First-principles data

rutile-type vanadium(II) fluoride; PBE; lowest optical phonon at the zone centre (negative if imaginary) 66.08 cm⁻¹
CuAlO2 (R3m); rigid-ion Morse (force field); lowest optical phonon at the zone centre (negative if imaginary) 120.8 cm⁻¹
Y2PICl2 (Pmmm); PET-MAD-S 1.6 (machine-learned potential); lowest optical phonon at the zone centre (negative if imaginary) -89.02 cm⁻¹
Bi2 S1 Te2 (R3m); PBE+D3(BJ); lowest optical phonon at the zone centre (negative if imaginary) 41.93 cm⁻¹
tantalum diselenide, isolated sheet; PET-MAD-S 1.6 (machine-learned potential); lowest optical phonon at the zone centre (negative if imaginary) 126.4 cm⁻¹
PbSnCTe (R3m); rVV10; lowest optical phonon at the zone centre (negative if imaginary) 34.88 cm⁻¹
BaCaZr2O6 (Amm2); rigid-ion Morse (force field); lowest optical phonon at the zone centre (negative if imaginary) -67.99 cm⁻¹
ordered Cd₀.₄Zn₀.₆S₀.₈Se₀.₂ (R3m); PET-OMAD-S (machine-learned potential); lowest optical phonon at the zone centre (negative if imaginary) 32.47 cm⁻¹
InAlPAs (P3m1), +0.5% biaxial strain in the (0001) plane; SevenNet-0+D3(BJ) (machine-learned potential); lowest optical phonon at the zone centre (negative if imaginary) 64.23 cm⁻¹
As, sheet; rev-vdW-DF2; lowest optical phonon at the zone centre (negative if imaginary) 236.0 cm⁻¹
orthorhombic tridymite (silica) (C222₁), -2.4% equibiaxial strain in (001); PBE; lowest optical phonon at the zone centre (negative if imaginary) 40.84 cm⁻¹; mean electronic relative permittivity 2.243; long-wavelength refractive index (mean over directions) 1.498 [experiment: unstrained SiO2 (amorphous): electronic permittivity 2.13 (293 K, square of refractive index); unstrained SiO2 (quartz, P3121): refractive index 1.553 (at 589.3 nm, 293 K)]
ordered Ge₀.₅Sn₀.₅O₂ (Cmmm); rigid-ion Morse (force field); lowest optical phonon at the zone centre (negative if imaginary) 166.4 cm⁻¹
calcium zinc oxide (CaZn₂O₃) (P3m1); SevenNet-0 (machine-learned potential); lowest optical phonon at the zone centre (negative if imaginary) 24.08 cm⁻¹
Ag1 Ge1 N4 Sc2 (P6̄m2); PET-MAD-S 1.6 (machine-learned potential); lowest optical phonon at the zone centre (negative if imaginary) 90.55 cm⁻¹
L12 LiAl₃, [001]–[110] shear strain: +6.75%; r2SCAN+D3(BJ)-ATM; lowest optical phonon at the zone centre (negative if imaginary) 210.0 cm⁻¹
calcium indium telluride (CaIn₂Te₄) (I4̄); SevenNet-l3i5+D3(BJ) (machine-learned potential); lowest optical phonon at the zone centre (negative if imaginary) 41.59 cm⁻¹
potassium silver chromium oxide (K₃AgCr₂O₈) (P3̄m1), lattice fixed to that of K₃NaCr₂O₈; PBE; lowest optical phonon at the zone centre (negative if imaginary) 14.79 cm⁻¹; mean electronic relative permittivity 3.577; long-wavelength refractive index (mean over directions) 1.891; birefringence (extraordinary less ordinary index) -0.080
F1 Na2 Te2 Y1 (Cmmm); SevenNet-0 (machine-learned potential); lowest optical phonon at the zone centre (negative if imaginary) -109.3 cm⁻¹
ordered CsAgBr₂.₅I₀.₅ (Fmm2); PET-OMat-S (machine-learned potential); lowest optical phonon at the zone centre (negative if imaginary) 10.89 cm⁻¹
barium titanium tin oxide (BaTi₂SnO₆) (P4/mmm); MACE-MPA-0 (machine-learned potential); lowest optical phonon at the zone centre (negative if imaginary) -188.9 cm⁻¹
paratellurite (tellurium dioxide); PBE; lowest optical phonon at the zone centre (negative if imaginary) 57.75 cm⁻¹
ordered Sc₀.₅In₀.₅N (P4/mmm), [001] axis strained uniaxially by +0.75%; PBE; lowest optical phonon at the zone centre (negative if imaginary) 145.4 cm⁻¹
Pt2Al3 (P-3m1); r²SCAN; lowest optical phonon at the zone centre (negative if imaginary) 112.3 cm⁻¹
indium gallium aluminum phosphide (InGaAlP₃) (P3m1); GFN1-xTB (tight binding); lowest optical phonon at the zone centre (negative if imaginary) 50.20 cm⁻¹